Simulation summary

Sr2CaAg2Al7 (space group R-3m), (10-11) facet, outermost layer a half layer of Ca, subsurface Al by r2SCAN → outer atoms move out from slab middle (Ca) -0.43 Å
CuAuSn (space group I4/mmm), (101) facet, outermost layer a half layer of Cu, subsurface Sn by r2SCAN → outer atoms move out from slab middle (Cu) -0.47 Å
C12H24INaO6 (space group R-3), (11-20) facet, outermost layer a half layer of H6C2, subsurface C by r2SCAN+rVV10 → outer atoms move out from slab middle (C) 0.53 Å
NbRuP (space group Pnma), (001) facet, outermost layer Ru, subsurface P by r2SCAN → outer atoms move out from slab middle (Ru) -0.23 Å
Li2EuGeS4 (space group I-42m), (101) surface, ending in half a plane of Eu over S by r2SCAN → outer atoms move out from slab middle (Eu) -0.50 Å
SnP2O3Cl8 (space group P-1), (100) facet, outermost layer Cl, subsurface Cl and Cl by r2SCAN+rVV10 → outer atoms move out from slab middle (Cl) 0.03 Å
SrV3O7 (space group Pnma), (100) facet, outermost layer Sr, subsurface 2 O, O and 2 V by r2SCAN+U → outer atoms move out from slab middle (Sr) -0.66 Å
Ga2GeS (space group I-42d), (101) facet, outermost layer a half layer of Ga, subsurface S, Ga and Ge by r2SCAN → outer atoms move out from slab middle (Ga) -0.47 Å
BaPt2Sn2 (space group P21/m), (100) surface, ending in Sn over Pt by r2SCAN → outer atoms move out from slab middle (Sn) 0.07 Å
Ba2Pd(AsO4)2 (space group C2/m), (20-1) facet, outermost layer Ba, subsurface O by r2SCAN → outer atoms move out from slab middle (Ba) -0.35 Å
ordered Mg0.5Zn0.5Se (space group P3m1), (11-20) facet, outermost layer MgZnSe2, subsurface MgZnSe2 by r2SCAN+rVV10 → outer atoms move out from slab middle (Mg) -0.30 Å, outer atoms move out from slab middle (Zn) -0.56 Å
CsK2 (space group P6_3/mmc), (10-11) facet, outermost layer a half layer of K, subsurface 2 K by r2SCAN → outer atoms move out from slab middle (K) -0.33 Å
L12 FePt3, (111) facet, outermost layer FePt3, subsurface FePt3 by r2SCAN → outer atoms move out from slab middle (Pt) -0.01 Å, outer atoms move out from slab middle (Fe) -0.09 Å
TiAu2Zn (space group Fm-3m), (110) facet, outermost layer TiAu2Zn, subsurface TiAu2Zn by r2SCAN → outer atoms move out from slab middle (Ti) -0.04 Å, outer atoms move out from slab middle (Au) -0.03 Å, outer atoms move out from slab middle (Zn) -0.10 Å
NiAs-type chromium antimonide, (10-10) facet, outermost layer Sb, subsurface 2 Cr by r2SCAN → outer atoms move out from slab middle (Sb) -0.09 Å
omega-FeCu2Al7, (100) facet, outermost layer Cu, subsurface 2 Al by r2SCAN → outer atoms move out from slab middle (Cu) -0.22 Å